Calculated properties

With transition-state theory with Eckart tunneling on ωB97M-V//ωB97X-D3(BJ), we obtain for TaI5 + TiCl4 → TaClI4 + TiCl3I (gas-phase ligand exchange) (remark: not checked against measurements; overstated, as the saddle lies below the reactants) a log10 of the rate constant in cm³ molecule⁻¹ s⁻¹ (100 °C, high-pressure limit) of -13.9, a log10 of the rate constant in cm³ molecule⁻¹ s⁻¹ (200 °C, high-pressure limit) of -14.3, a log10 of the rate constant in cm³ molecule⁻¹ s⁻¹ (300 °C, high-pressure limit) of -14.5 and a log10 of the rate constant in cm³ molecule⁻¹ s⁻¹ (400 °C, high-pressure limit) of -14.7. With transition-state theory with Eckart tunneling on PBE0-D3(BJ)//ωB97X-D3(BJ), we obtain for the formation of IrHClI(CO)3 from IrCl(CO)3 and HI by gas-phase oxidative addition (remark: the same calculation in ωB97M-V missed its lab check on rates; may be far slower at low pressure) a log10 of the rate constant in cm³ molecule⁻¹ s⁻¹ (100 °C, high-pressure limit) of -16.3, a log10 of the rate constant in cm³ molecule⁻¹ s⁻¹ (200 °C, high-pressure limit) of -15.8, a log10 of the rate constant in cm³ molecule⁻¹ s⁻¹ (300 °C, high-pressure limit) of -15.5 and a log10 of the rate constant in cm³ molecule⁻¹ s⁻¹ (400 °C, high-pressure limit) of -15.2. Calculations on the homogeneous gas reaction Si(CH3)4 + SiCl2 → CH3Si(CH3)2SiCl2CH3 (bond insertion) with transition-state theory with Eckart tunneling on PBE0-D3(BJ)//ωB97X-D3(BJ) (remark: the same calculation in ωB97M-V missed its lab check on rates; may be far slower at low pressure) yield a log10 of the rate constant in cm³ molecule⁻¹ s⁻¹ (100 °C, high-pressure limit) of -27.4, a log10 of the rate constant in cm³ molecule⁻¹ s⁻¹ (200 °C, high-pressure limit) of -24.8, a log10 of the rate constant in cm³ molecule⁻¹ s⁻¹ (300 °C, high-pressure limit) of -23.0 and a log10 of the rate constant in cm³ molecule⁻¹ s⁻¹ (400 °C, high-pressure limit) of -21.8. Calculations on the gas-phase ligand exchange Al(CH3)2Cl + Si(CH3)3(N(CH3)2) → Al(N(CH3)2)(CH3)Cl + Si(CH3)4 with transition-state theory with Eckart tunneling on r2SCAN-D4//ωB97X-D3(BJ) (remark: not checked against measurements) yield a log10 of the rate constant in cm³ molecule⁻¹ s⁻¹ (100 °C, high-pressure limit) of -26.0, a log10 of the rate constant in cm³ molecule⁻¹ s⁻¹ (200 °C, high-pressure limit) of -24.2, a log10 of the rate constant in cm³ molecule⁻¹ s⁻¹ (300 °C, high-pressure limit) of -23.1 and a log10 of the rate constant in cm³ molecule⁻¹ s⁻¹ (400 °C, high-pressure limit) of -22.2. With transition-state theory with Eckart tunneling on PBE0-D3(BJ)//ωB97X-D3(BJ), we obtain for the gas-phase insertion Si(CH3)4 + SiHCl → CH3SiHClSi(CH3)2CH3 (remark: the same calculation in ωB97M-V missed its lab check on rates; may be far slower at low pressure) a log10 of the rate constant in cm³ molecule⁻¹ s⁻¹ (100 °C, high-pressure limit) of -21.3, a log10 of the rate constant in cm³ molecule⁻¹ s⁻¹ (200 °C, high-pressure limit) of -19.9, a log10 of the rate constant in cm³ molecule⁻¹ s⁻¹ (300 °C, high-pressure limit) of -18.9 and a log10 of the rate constant in cm³ molecule⁻¹ s⁻¹ (400 °C, high-pressure limit) of -18.2. Calculations on the gas-phase reaction Ru(acac)2(CO) + SiH3OH → RuH(OSiH3)(acac)2(CO) (second reactant: a molecular model of a lone silanol, in its smallest model; surface modeled: silica; acac: acetylacetonate) with transition-state theory with Eckart tunneling on r2SCAN-D4//ωB97X-D3(BJ) (remark: not checked against measurements) yield a log10 of the rate constant in cm³ molecule⁻¹ s⁻¹ (100 °C, high-pressure limit) of -27.6, a log10 of the rate constant in cm³ molecule⁻¹ s⁻¹ (200 °C, high-pressure limit) of -25.0, a log10 of the rate constant in cm³ molecule⁻¹ s⁻¹ (300 °C, high-pressure limit) of -23.3 and a log10 of the rate constant in cm³ molecule⁻¹ s⁻¹ (400 °C, high-pressure limit) of -22.1. With transition-state theory with Eckart tunneling on CCSD(T)//ωB97X-D3(BJ), we obtain for the gas-phase ligand exchange Al(CH3)2Cl + SiH2I2 → Al(CH3)ClI + SiH2ICH3 (remark: not checked against measurements; its basis overbinds saddles with such heavy atoms, so the barrier is probably too low) a log10 of the rate constant in cm³ molecule⁻¹ s⁻¹ (100 °C, high-pressure limit) of -28.7, a log10 of the rate constant in cm³ molecule⁻¹ s⁻¹ (200 °C, high-pressure limit) of -25.9, a log10 of the rate constant in cm³ molecule⁻¹ s⁻¹ (300 °C, high-pressure limit) of -24.1 and a log10 of the rate constant in cm³ molecule⁻¹ s⁻¹ (400 °C, high-pressure limit) of -22.8. Calculations on the gas-phase reaction Ta(CH3O)5 + N2H4 → Ta(NH2NH)(CH3O)4 + CH3OH with transition-state theory with Eckart tunneling on r2SCAN-D4//ωB97X-D3(BJ) (remark: the same calculation in ωB97M-V missed its lab check on rates) yield a log10 of the rate constant in cm³ molecule⁻¹ s⁻¹ (100 °C, high-pressure limit) of -15.8, a log10 of the rate constant in cm³ molecule⁻¹ s⁻¹ (200 °C, high-pressure limit) of -15.6, a log10 of the rate constant in cm³ molecule⁻¹ s⁻¹ (300 °C, high-pressure limit) of -15.5 and a log10 of the rate constant in cm³ molecule⁻¹ s⁻¹ (400 °C, high-pressure limit) of -15.3. With transition-state theory with Eckart tunneling on ωB97M-V//ωB97X-D3(BJ), we obtain for the gas-phase protolysis Co(EtCp)2 + N2H4 → Co(NH2NH)(EtCp) + EtCpH (EtCpH: 1-ethylcyclopentadiene) (remark: this method missed its lab check on rates) a log10 of the rate constant in cm³ molecule⁻¹ s⁻¹ (100 °C, high-pressure limit) of -32.2, a log10 of the rate constant in cm³ molecule⁻¹ s⁻¹ (200 °C, high-pressure limit) of -28.5, a log10 of the rate constant in cm³ molecule⁻¹ s⁻¹ (300 °C, high-pressure limit) of -26.1 and a log10 of the rate constant in cm³ molecule⁻¹ s⁻¹ (400 °C, high-pressure limit) of -24.4. Calculations on the gas-phase protolysis TaH3Cp2 + PH3 → TaH2(PH2)Cp2 + H2 with transition-state theory with Eckart tunneling on r2SCAN-D4//ωB97X-D3(BJ) (remark: the same calculation in ωB97M-V missed its lab check on rates) yield a log10 of the rate constant in cm³ molecule⁻¹ s⁻¹ (100 °C, high-pressure limit) of -35.0, a log10 of the rate constant in cm³ molecule⁻¹ s⁻¹ (200 °C, high-pressure limit) of -30.4, a log10 of the rate constant in cm³ molecule⁻¹ s⁻¹ (300 °C, high-pressure limit) of -27.3 and a log10 of the rate constant in cm³ molecule⁻¹ s⁻¹ (400 °C, high-pressure limit) of -25.1. With transition-state theory with Eckart tunneling on PW6B95-D3(BJ)//ωB97X-D3(BJ), we obtain for the gas-phase reaction Ta(CH3O)3(NH2)2 + NH3 → Ta(CH3O)2(NH2)3 + CH3OH (remark: the same calculation in ωB97M-V missed its lab check on rates) a log10 of the rate constant in cm³ molecule⁻¹ s⁻¹ (100 °C, high-pressure limit) of -20.3, a log10 of the rate constant in cm³ molecule⁻¹ s⁻¹ (200 °C, high-pressure limit) of -18.8, a log10 of the rate constant in cm³ molecule⁻¹ s⁻¹ (300 °C, high-pressure limit) of -17.8 and a log10 of the rate constant in cm³ molecule⁻¹ s⁻¹ (400 °C, high-pressure limit) of -17.1. Calculations on the gas-phase reaction Ti(OH)2Cl2 + H2O → Ti(OH)3Cl + HCl with transition-state theory with Eckart tunneling on CCSD(T)//ωB97X-D3(BJ) (remark: the same calculation in ωB97M-V missed its lab check on rates; its basis overbinds saddles with such heavy atoms, so the barrier is probably too low) yield a log10 of the rate constant in cm³ molecule⁻¹ s⁻¹ (100 °C, high-pressure limit) of -18.1, a log10 of the rate constant in cm³ molecule⁻¹ s⁻¹ (200 °C, high-pressure limit) of -17.1, a log10 of the rate constant in cm³ molecule⁻¹ s⁻¹ (300 °C, high-pressure limit) of -16.5 and a log10 of the rate constant in cm³ molecule⁻¹ s⁻¹ (400 °C, high-pressure limit) of -16.0. Calculations on the gas-phase ligand exchange W((CH3)3CN)2(N(CH3)2)2 + AlH3 → WH((CH3)3CN)2(N(CH3)2) + AlH2(N(CH3)2) with transition-state theory with Eckart tunneling on PW6B95-D3(BJ)//ωB97X-D3(BJ) (ωB97X-V for some structures) (remark: not checked against measurements; in ωB97M-V at 300 °C it's limited by collisions, so only an upper bound; overstated, as the saddle lies below the reactants; the pair may be trapped as a complex) yield a log10 of the rate constant in cm³ molecule⁻¹ s⁻¹ (100 °C, high-pressure limit) of -9.4, a log10 of the rate constant in cm³ molecule⁻¹ s⁻¹ (200 °C, high-pressure limit) of -9.3, a log10 of the rate constant in cm³ molecule⁻¹ s⁻¹ (300 °C, high-pressure limit) of -9.3 and a log10 of the rate constant in cm³ molecule⁻¹ s⁻¹ (400 °C, high-pressure limit) of -9.3. With transition-state theory with Eckart tunneling on r2SCAN-D4//ωB97X-D3(BJ), we obtain for the gas-phase reaction Si(CH3)4 + HI → SiI(CH3)3 + CH4 (remark: the same calculation in ωB97M-V missed its lab check on rates) a log10 of the rate constant in cm³ molecule⁻¹ s⁻¹ (100 °C, high-pressure limit) of -30.4, a log10 of the rate constant in cm³ molecule⁻¹ s⁻¹ (200 °C, high-pressure limit) of -26.7, a log10 of the rate constant in cm³ molecule⁻¹ s⁻¹ (300 °C, high-pressure limit) of -24.2 and a log10 of the rate constant in cm³ molecule⁻¹ s⁻¹ (400 °C, high-pressure limit) of -22.5. With transition-state theory with Eckart tunneling on ωB97M-V//ωB97X-D3(BJ), we obtain for the gas-phase reaction Al(CH3CH(CH3)O)(CH3)2 + PH3 → Al(CH3)2(PH2) + CH3CH(CH3)OH (remark: this method missed its lab check on rates) a log10 of the rate constant in cm³ molecule⁻¹ s⁻¹ (100 °C, high-pressure limit) of -25.1, a log10 of the rate constant in cm³ molecule⁻¹ s⁻¹ (200 °C, high-pressure limit) of -22.8, a log10 of the rate constant in cm³ molecule⁻¹ s⁻¹ (300 °C, high-pressure limit) of -21.2 and a log10 of the rate constant in cm³ molecule⁻¹ s⁻¹ (400 °C, high-pressure limit) of -20.0. With transition-state theory with Eckart tunneling on r2SCAN-D4//ωB97X-D3(BJ), we obtain for the gas-phase abstraction Nb(CH3)3Cl2 + CH3 → Nb(CH3)3Cl + CH3Cl (remark: not checked against measurements) a log10 of the rate constant in cm³ molecule⁻¹ s⁻¹ (100 °C, high-pressure limit) of -19.4, a log10 of the rate constant in cm³ molecule⁻¹ s⁻¹ (200 °C, high-pressure limit) of -17.9, a log10 of the rate constant in cm³ molecule⁻¹ s⁻¹ (300 °C, high-pressure limit) of -16.9 and a log10 of the rate constant in cm³ molecule⁻¹ s⁻¹ (400 °C, high-pressure limit) of -16.2.